Simulation summary

Formula	Space group	System	Functional	Remark	Result
NaBeN	P6₃/mmc, No. 194	-	HSE06	-	theoretical minimum direct band gap 2.28 eV
KNbTeO₆	P4₁, No. 76	(103) slab	r²SCAN	may be polar	surface formation energy 1.07 J m⁻²